1. In₄AsP₃ (space group Amm2): r2SCAN density 4.93 g/cm³, energy above competing phases 5 meV/atom, cohesive energy 3.20 eV/atom
2. Ba₅Bi₂O₂ (space group Cc): r²SCAN+rVV10 density 5.90 g/cm³, energy above competing phases 39 meV/atom, cohesive energy 4.37 eV/atom
3. HfZrPt6 (space group P63/mmc): r2SCAN density 18.47 g/cm³, energy above competing phases -2 meV/atom, cohesive energy 6.90 eV/atom, states at Fermi level 0.10 per eV per atom
4. perovskite YVO₃ (space group Pnma): r²SCAN+U density 5.53 g/cm³, energy above competing phases -48 meV/atom
5. Zn₃Ni₃(AsO₄)₄ (space group P2₁/c): r²SCAN+U density 4.95 g/cm³, energy above competing phases 49 meV/atom
6. cobalt(IV) oxide (space group C2/m): r²SCAN+U density 4.81 g/cm³, energy above competing phases 159 meV/atom
7. LaTa₄O₁₂ (space group Im3̄m): r2SCAN density 7.16 g/cm³, energy above competing phases 104 meV/atom, cohesive energy 7.18 eV/atom, states at Fermi level 0.20 per eV per atom
8. NdRhGe₃ (space group I4mm): r2SCAN density 7.95 g/cm³, energy above competing phases -4 meV/atom, states at Fermi level 0.29 per eV per atom